formula, system, functional, remark, "reaction energy per molecule (from the uncoated surface and the gas, negative if favourable) [eV]"
"bare tetragonal SrTiO3(001), SrO-ended", "ordered monolayer of the sulfonic acid C6H6O3S (R-SO3H → RSO3* + H*, R = phenyl, H* on a surface anion), 4.95 molecules per square nanometre, with 3 in the computational cell", r2SCAN+rVV10 on rev-vdW-DF2 geometries, not checked against measurements; includes a rearrangement of the surface, -2.97